DFT results

* ilmenite-type ZnSiO3 (R-3), Cr substituting for Si, 1 in 8: HSE12s (remark: doubtful) calculated widest gap near the Fermi level 2.987 eV